Calculated properties

r2SCAN+rVV10 gives BaSrNF in R3m, rhombohedral a mean atomic volume of 20.4 Å3/atom.

r2SCAN gives a (101̄0)-oriented surface of magnesium zinc oxide MgZn₂O₃ in P6₃mc, hexagonal an ionization potential of 5.51 eV.